Relaxed structures from a DFT study of Cd on Si's site at the 30° Shockley partial in Si (Fd-3m)

They can include metastable forms and reference structures, such as a clean host or a free molecule. Learned potentials proposed many of the starting structures, and made any amorphous part.

The defect in the dipole's cell (CdSi575), relaxed in r2SCAN:
576
Lattice="20.5541 -18.8822 0.9265 19.5229 18.8822 -0.7957 0 0 15.3992" pbc="T T T"
Si 11.988 6.631 -0.256
Si 12 9.003 -0.296
Si 27.566 9.824 -0.268
Si 25.382 6.67 -0.183
Si 25.361 9.02 -0.187
Si 14.234 9.805 -0.191
Si 14.258 12.174 -0.17
Si 21.019 2.74 -0.053
Si 16.55 3.532 -0.087
Si 23.227 3.528 -0.083
Si 16.498 5.888 -0.149
Si 23.172 5.882 -0.131
Si 18.724 6.668 -0.124
Si 18.705 9.024 -0.134
Si 20.928 9.806 -0.133
Si 20.937 12.163 -0.1
Si 16.503 12.949 -0.102
Si 23.157 12.949 -0.13
Si 23.193 15.305 -0.062
Si 21.12 0.386 0.05
Si 16.598 15.307 -0.007
Si 18.827 16.105 0.004
Si 12.379 -0.411 0.139
Si 14.55 0.389 0.065
Si 25.767 -2.757 0.231
Si 12.42 -2.779 0.264
Si 28.089 -6.668 0.404
Si 10.286 -6.035 0.435
Si 10.282 -3.727 0.435
Si 30.33 -5.863 0.518
Si 30.37 -3.47 0.453
Si 8.046 -6.727 0.555
Si 5.877 -2.775 0.672
Si 32.632 -2.71 0.849
Si 5.952 -0.394 0.851
Si 3.788 0.408 0.944
Si 39.562 -0.407 1.077
Si 37.375 0.402 1.132
Si 4.064 2.763 1.165
Si 6.332 3.528 1.245
Si 32.837 -0.365 1.281
Si 6.376 5.892 1.321
Si 33.119 3.623 1.439
Si 33.133 5.958 1.482
Si 8.626 6.644 1.522
Si 30.912 2.879 1.643
Si 28.702 6.716 1.602
Si 28.687 9.055 1.628
Si 10.878 9.832 1.591
Si 9.186 -0.625 1.717
Si 10.95 2.691 1.683
Si 13.139 5.87 1.692
Si 26.509 5.89 1.723
Si 15.357 9.028 1.747
Si 24.251 9.802 1.746
Si 24.355 2.739 1.836
Si 13.175 3.51 1.768
Si 26.555 3.531 1.766
Si 19.841 5.882 1.809
Si 15.367 6.666 1.764
Si 22.058 6.664 1.795
Si 22.036 9.017 1.787
Si 17.59 9.807 1.792
Si 24.251 12.15 1.776
Si 17.606 12.166 1.825
Si 19.837 12.951 1.837
Si 28.845 -0.38 1.923
Si 24.483 0.383 1.918
Si 17.678 2.745 1.86
Si 19.895 3.527 1.861
Si 19.902 15.307 1.919
Si 22.122 16.105 1.893
Si 15.595 -0.4 2.038
Si 22.275 -0.403 1.962
Si 11.246 0.366 2.037
Si 17.8 0.392 1.997
Si 17.97 -16.111 2.101
Si 20.195 -15.317 2.082
Si 20.179 -3.537 2.103
Si 15.72 -2.754 2.123
Si 22.399 -2.755 2.103
Si 20.241 -12.96 2.152
Si 15.823 -12.152 2.206
Si 22.47 -12.179 2.169
Si 15.821 -9.805 2.23
Si 22.486 -9.819 2.197
Si 18.037 -9.024 2.192
Si 24.718 -9.043 2.244
Si 18.013 -6.672 2.178
Si 24.707 -6.68 2.219
Si 13.568 -5.905 2.241
Si 20.23 -5.891 2.167
Si 13.524 -3.552 2.189
Si 26.91 -3.534 2.198
Si 11.386 -9.064 2.347
Si 26.94 -5.897 2.299
Si 9.169 -2.884 2.328
Si 29.131 -2.705 2.292
Si 30.902 0.619 2.255
Si 29.201 -9.855 2.407
Si 11.373 -6.726 2.37
Si 31.454 -6.667 2.483
Si 6.941 -5.957 2.5
Si 6.961 -3.619 2.547
Si 33.702 -5.906 2.675
Si 7.257 0.364 2.699
Si 33.755 -3.54 2.761
Si 36.024 -2.773 2.833
Si 2.722 -0.407 2.865
Si 0.533 0.4 2.92
Si 36.295 -0.416 3.046
Si 34.13 0.386 3.138
Si 7.478 2.705 3.152
Si 34.202 2.768 3.311
Si 32.027 6.723 3.425
Si 9.748 3.432 3.538
Si 29.795 3.719 3.534
Si 9.753 5.823 3.481
Si 29.788 6.028 3.539
Si 11.991 9.031 3.548
Si 11.987 6.648 3.586
Si 27.581 9.81 3.581
Si 14.319 2.732 3.732
Si 27.656 2.771 3.696
Si 16.494 5.884 3.705
Si 23.182 5.881 3.714
Si 18.72 6.664 3.729
Si 25.391 6.677 3.654
Si 18.705 9.022 3.718
Si 25.367 9.026 3.656
Si 14.229 9.815 3.661
Si 20.929 9.805 3.718
Si 14.249 12.184 3.692
Si 20.943 12.162 3.75
Si 23.166 12.949 3.72
Si 27.699 0.403 3.815
Si 21.026 2.742 3.791
Si 16.544 3.526 3.767
Si 23.235 3.526 3.76
Si 16.492 12.954 3.753
Si 16.548 15.314 3.836
Si 23.222 15.307 3.787
Si 18.954 -0.396 3.91
Si 25.527 -0.401 3.892
Si 14.44 0.384 3.949
Si 21.158 0.389 3.884
Si 18.789 16.106 3.85
Si 21.279 -16.114 4
Si 16.886 -15.311 4.047
Si 23.52 -15.322 4.024
Si 16.843 -3.539 4.045
Si 19.049 -2.749 4.014
Si 12.226 -0.43 4.047
Si 16.918 -12.955 4.112
Si 23.576 -12.962 4.097
Si 19.137 -12.171 4.086
Si 19.144 -9.815 4.114
Si 21.368 -9.034 4.118
Si 21.348 -6.677 4.1
Si 16.9 -5.891 4.103
Si 23.574 -5.9 4.128
Si 23.523 -3.544 4.05
Si 12.415 -2.775 4.122
Si 25.744 -2.748 4.085
Si 25.818 -12.188 4.163
Si 12.506 -9.829 4.245
Si 25.843 -9.821 4.184
Si 14.711 -9.026 4.164
Si 14.691 -6.678 4.155
Si 28.084 -9.042 4.303
Si 28.092 -6.661 4.254
Si 10.243 -5.914 4.292
Si 10.224 -3.553 4.299
Si 30.353 -3.454 4.273
Si 8.045 -6.726 4.406
Si 30.33 -5.842 4.365
Si 5.923 -2.793 4.517
Si 6.135 -0.431 4.638
Si 32.632 -2.733 4.677
Si 3.928 0.391 4.748
Si 30.936 0.615 4.711
Si 32.986 -0.401 5.033
Si 39.495 -0.407 4.962
Si 37.302 0.397 5.03
Si 4.085 2.755 5.004
Si 6.348 3.519 5.078
Si 6.385 5.887 5.162
Si 33.134 3.616 5.254
Si 33.139 5.953 5.324
Si 30.933 2.868 5.366
Si 8.63 6.646 5.367
Si 10.871 9.848 5.444
Si 10.923 2.679 5.546
Si 13.126 5.868 5.539
Si 28.696 6.724 5.501
Si 28.687 9.06 5.502
Si 13.159 3.499 5.618
Si 26.532 3.569 5.607
Si 26.495 5.915 5.577
Si 15.359 6.663 5.614
Si 22.063 6.661 5.641
Si 15.35 9.028 5.597
Si 22.037 9.014 5.636
Si 17.586 9.805 5.64
Si 24.253 9.794 5.597
Si 24.25 12.143 5.63
Si 28.98 -0.351 5.669
Si 17.686 2.745 5.707
Si 24.342 2.748 5.693
Si 19.902 3.526 5.709
Si 19.846 5.88 5.657
Si 17.603 12.165 5.673
Si 19.836 12.95 5.683
Si 22.124 16.106 5.728
Si 15.633 -0.402 5.845
Si 22.242 -0.401 5.839
Si 17.829 0.392 5.819
Si 24.437 0.393 5.81
Si 19.896 15.308 5.751
Si 20.183 -15.318 5.938
Si 20.16 -3.538 5.95
Si 22.368 -2.754 5.945
Si 17.955 -16.115 5.958
Si 20.235 -12.96 6.004
Si 15.825 -12.152 6.05
Si 22.465 -12.174 6.021
Si 22.485 -9.815 6.047
Si 18.036 -9.025 6.043
Si 18.011 -6.673 6.031
Si 20.227 -5.892 6.018
Si 13.534 -3.555 6.039
Si 26.913 -3.51 6.044
Si 15.731 -2.754 5.967
Si 11.09 0.347 5.987
Si 15.821 -9.804 6.079
Si 24.719 -9.035 6.095
Si 24.713 -6.671 6.068
Si 13.575 -5.907 6.084
Si 26.947 -5.878 6.145
Si 29.15 -2.684 6.105
Si 11.386 -9.062 6.173
Si 11.377 -6.727 6.171
Si 29.2 -9.853 6.256
Si 31.436 -6.647 6.345
Si 9.145 -2.874 6.307
Si 6.936 -5.961 6.355
Si 6.946 -3.624 6.428
Si 33.684 -5.895 6.539
Si 33.721 -3.527 6.633
Si 35.988 -2.764 6.693
Si 2.781 -0.407 6.659
Si 0.588 0.398 6.725
Si 7.092 0.392 6.652
Si 36.153 -0.399 6.94
Si 9.143 -0.622 6.962
Si 33.944 0.422 7.048
Si 7.449 2.722 7.022
Si 34.158 2.785 7.167
Si 9.745 5.828 7.333
Si 32.029 6.724 7.268
Si 9.732 3.44 7.394
Si 29.851 3.549 7.371
Si 29.832 5.909 7.381
Si 11.982 6.648 7.434
Si 11.988 9.029 7.391
Si 27.567 9.824 7.433
Si 27.646 2.803 7.519
Si 25.382 6.671 7.517
Si 25.362 9.02 7.513
Si 14.225 9.817 7.511
Si 14.239 12.188 7.547
Si 27.82 0.474 7.576
Si 14.332 2.736 7.575
Si 21.02 2.74 7.646
Si 16.552 3.532 7.613
Si 23.228 3.529 7.617
Si 16.5 5.888 7.551
Si 23.173 5.882 7.569
Si 18.726 6.667 7.577
Si 18.705 9.024 7.566
Si 20.93 9.804 7.567
Si 20.938 12.161 7.599
Si 23.158 12.946 7.57
Si 16.489 12.955 7.6
Si 23.194 15.303 7.638
Si 25.626 -0.391 7.704
Si 16.558 15.314 7.67
Si 18.802 16.106 7.69
Si 21.291 -16.116 7.84
Si 12.38 -0.411 7.839
Si 18.915 -0.398 7.775
Si 14.553 0.388 7.766
Si 21.12 0.386 7.751
Si 16.861 -15.316 7.9
Si 23.531 -15.325 7.863
Si 23.581 -12.965 7.94
Si 19.129 -12.174 7.937
Si 21.351 -6.677 7.949
Si 16.84 -3.537 7.902
Si 23.496 -3.537 7.88
Si 19.048 -2.751 7.872
Si 25.705 -2.747 7.905
Si 16.907 -12.958 7.963
Si 25.823 -12.195 8.006
Si 19.142 -9.817 7.963
Si 25.843 -9.825 8.031
Si 14.707 -9.03 8.014
Si 21.365 -9.034 7.967
Si 14.682 -6.681 8.007
Si 16.893 -5.891 7.955
Si 23.576 -5.895 7.975
Si 12.423 -2.778 7.965
Si 12.492 -9.813 8.092
Si 28.083 -6.658 8.103
Si 10.287 -6.034 8.135
Si 10.285 -3.726 8.136
Si 30.296 -3.415 8.126
Si 28.081 -9.04 8.152
Si 30.309 -5.813 8.232
Si 8.048 -6.727 8.255
Si 5.878 -2.775 8.372
Si 5.953 -0.394 8.55
Si 32.577 -2.714 8.559
Si 3.789 0.407 8.643
Si 39.554 -0.409 8.769
Si 37.365 0.399 8.823
Si 4.063 2.761 8.864
Si 6.332 3.527 8.943
Si 32.824 -0.372 8.988
Si 6.374 5.89 9.019
Si 33.112 3.621 9.126
Si 33.132 5.957 9.174
Si 8.624 6.644 9.219
Si 30.908 2.872 9.342
Si 28.702 6.717 9.304
Si 28.688 9.055 9.329
Si 10.869 9.845 9.288
Si 9.187 -0.625 9.417
Si 10.95 2.693 9.381
Si 13.136 5.879 9.384
Si 26.505 5.899 9.43
Si 15.353 9.031 9.444
Si 24.253 9.798 9.449
Si 24.352 2.745 9.541
Si 13.174 3.515 9.463
Si 26.549 3.546 9.473
Si 19.843 5.88 9.51
Si 15.366 6.669 9.461
Si 22.06 6.663 9.496
Si 22.037 9.016 9.488
Si 17.587 9.81 9.488
Si 24.253 12.147 9.476
Si 17.602 12.17 9.522
Si 19.834 12.952 9.534
Si 28.799 -0.313 9.552
Si 24.478 0.391 9.621
Si 17.681 2.743 9.56
Si 19.898 3.525 9.562
Si 19.886 15.309 9.607
Si 22.112 16.105 9.586
Si 15.598 -0.4 9.739
Si 22.274 -0.401 9.666
Si 11.247 0.367 9.737
Si 17.803 0.391 9.699
Si 17.966 -16.114 9.795
Si 20.191 -15.32 9.778
Si 20.239 -12.962 9.85
Si 20.177 -3.535 9.807
Si 26.847 -3.519 9.844
Si 15.725 -2.754 9.825
Si 22.394 -2.754 9.805
Si 15.822 -12.154 9.903
Si 22.467 -12.181 9.867
Si 15.821 -9.805 9.928
Si 22.483 -9.821 9.894
Si 18.037 -9.025 9.891
Si 24.714 -9.044 9.942
Si 18.015 -6.672 9.877
Si 24.71 -6.679 9.918
Si 13.57 -5.905 9.942
Si 20.232 -5.89 9.866
Si 13.527 -3.552 9.891
Si 28.988 -2.603 9.882
Si 30.885 0.608 9.947
Si 11.387 -9.063 10.047
Si 26.939 -5.886 9.999
Si 9.17 -2.884 10.028
Si 29.196 -9.855 10.106
Si 11.374 -6.725 10.07
Si 31.422 -6.647 10.202
Si 6.941 -5.957 10.2
Si 6.961 -3.619 10.247
Si 33.674 -5.888 10.397
Si 7.257 0.364 10.398
Si 33.726 -3.52 10.487
Si 36.01 -2.766 10.529
Si 2.717 -0.408 10.561
Si 0.526 0.396 10.615
Si 36.297 -0.414 10.743
Si 34.143 0.419 10.818
Si 7.477 2.704 10.852
Si 34.207 2.79 10.998
Si 32.028 6.72 11.122
Si 9.747 3.431 11.237
Si 29.797 3.714 11.235
Si 9.752 5.823 11.179
Si 29.79 6.024 11.239
Si 11.989 9.03 11.241
Si 11.987 6.648 11.282
Si 27.581 9.81 11.282
Si 14.318 2.735 11.428
Si 27.657 2.772 11.4
Si 16.494 5.884 11.402
Si 23.183 5.881 11.418
Si 18.72 6.665 11.427
Si 25.393 6.673 11.365
Si 18.704 9.023 11.414
Si 25.368 9.024 11.362
Si 14.227 9.815 11.359
Si 20.929 9.806 11.416
Si 14.248 12.185 11.39
Si 20.943 12.164 11.446
Si 23.166 12.95 11.417
Si 27.704 0.402 11.504
Si 21.028 2.741 11.495
Si 16.544 3.526 11.465
Si 23.236 3.527 11.465
Si 16.491 12.957 11.451
Si 16.545 15.318 11.532
Si 23.215 15.308 11.481
Si 18.787 16.107 11.546
Si 18.957 -0.396 11.614
Si 25.532 -0.399 11.592
Si 14.439 0.385 11.647
Si 21.162 0.388 11.589
Si 21.272 -16.12 11.697
Si 16.891 -15.303 11.743
Si 23.512 -15.331 11.722
Si 16.848 -3.539 11.749
Si 19.055 -2.75 11.721
Si 12.226 -0.429 11.746
Si 23.565 -12.976 11.795
Si 16.921 -12.95 11.81
Si 19.14 -12.168 11.784
Si 19.146 -9.812 11.813
Si 21.369 -9.033 11.817
Si 21.35 -6.676 11.8
Si 16.902 -5.891 11.803
Si 23.576 -5.899 11.826
Si 23.526 -3.542 11.755
Cd 30.439 -3.405 11.79
Si 12.415 -2.775 11.822
Si 25.747 -2.748 11.772
Si 25.804 -12.21 11.861
Si 25.821 -9.851 11.881
Si 12.508 -9.831 11.943
Si 14.713 -9.027 11.863
Si 14.692 -6.678 11.854
Si 28.072 -6.721 11.948
Si 28.05 -9.083 12.003
Si 10.243 -5.915 11.992
Si 10.224 -3.554 11.999
Si 8.045 -6.726 12.107
Si 30.275 -5.94 12.132
Si 5.918 -2.793 12.213
Si 6.132 -0.432 12.337
Si 3.924 0.389 12.446
Si 30.978 0.598 12.399
Si 32.761 -2.634 12.487
Si 39.495 -0.408 12.661
Si 37.304 0.4 12.729
Si 4.082 2.752 12.703
Si 33.07 -0.335 12.753
Si 6.345 3.514 12.779
Si 6.382 5.881 12.861
Si 33.139 3.615 12.954
Si 33.141 5.952 13.022
Si 30.94 2.854 13.062
Si 8.628 6.637 13.068
Si 10.922 2.679 13.245
Si 13.126 5.867 13.237
Si 28.699 6.72 13.201
Si 28.688 9.058 13.202
Si 10.882 9.806 13.162
Si 29.024 -0.38 13.333
Si 13.158 3.499 13.316
Si 26.544 3.544 13.325
Si 26.502 5.899 13.288
Si 15.36 6.66 13.311
Si 22.061 6.663 13.342
Si 15.353 9.024 13.291
Si 22.036 9.016 13.335
Si 17.587 9.805 13.337
Si 24.251 9.796 13.297
Si 24.248 12.145 13.33
Si 17.684 2.745 13.406
Si 24.347 2.743 13.399
Si 19.9 3.527 13.409
Si 19.844 5.882 13.356
Si 17.609 12.165 13.367
Si 19.839 12.951 13.38
Si 19.896 15.309 13.45
Si 22.124 16.107 13.426
Si 15.632 -0.401 13.544
Si 22.251 -0.403 13.545
Si 17.828 0.393 13.519
Si 24.448 0.389 13.513
Si 20.182 -15.318 13.636
Si 17.954 -16.112 13.657
Si 20.234 -12.96 13.704
Si 15.828 -12.152 13.749
Si 22.464 -12.177 13.721
Si 22.482 -9.817 13.747
Si 18.038 -9.024 13.743
Si 18.013 -6.672 13.731
Si 20.23 -5.891 13.718
Si 13.533 -3.556 13.739
Si 20.173 -3.537 13.659
Si 26.937 -3.536 13.722
Si 15.73 -2.754 13.667
Si 22.389 -2.756 13.658
Si 11.088 0.348 13.686
Si 15.822 -9.804 13.779
Si 24.716 -9.043 13.794
Si 24.708 -6.678 13.769
Si 13.575 -5.908 13.784
Si 26.947 -5.906 13.842
Si 11.387 -9.066 13.872
Si 11.377 -6.73 13.871
Si 29.136 -2.676 13.946
Si 29.199 -9.865 13.954
Si 31.448 -6.709 14.038
Si 9.142 -2.874 14.005
Si 6.934 -5.96 14.054
Si 6.942 -3.623 14.125
Si 33.686 -5.9 14.234
Si 33.806 -3.53 14.352
Si 36.045 -2.765 14.427
Si 2.78 -0.406 14.359
Si 0.587 0.398 14.426
Si 7.09 0.391 14.352
Si 9.141 -0.622 14.661
Si 36.173 -0.395 14.65
Si 7.448 2.72 14.723
Si 33.982 0.467 14.767
Si 34.175 2.817 14.877
Si 9.745 5.823 15.036
Si 32.031 6.718 14.97
Si 9.732 3.436 15.095
Si 29.859 3.54 15.066
Si 29.832 5.903 15.08
Si 27.673 2.751 15.23
Si 27.864 0.389 15.305
Si 14.33 2.736 15.275
Si 25.646 -0.407 15.404
Si 21.289 -16.116 15.541
Si 18.915 -0.398 15.475
Si 16.875 -15.302 15.604
Si 23.53 -15.326 15.563
Si 23.58 -12.966 15.64
Si 19.135 -12.168 15.638
Si 21.351 -6.676 15.65
Si 16.839 -3.537 15.601
Si 23.535 -3.544 15.594
Si 19.047 -2.751 15.572
Si 16.914 -12.948 15.664
Si 25.822 -12.198 15.706
Si 19.145 -9.813 15.664
Si 25.843 -9.828 15.73
Si 14.706 -9.032 15.714
Si 21.368 -9.032 15.669
Si 14.681 -6.682 15.707
Si 16.892 -5.891 15.655
Si 23.577 -5.9 15.677
Si 12.492 -9.818 15.793
Si 28.082 -9.05 15.851
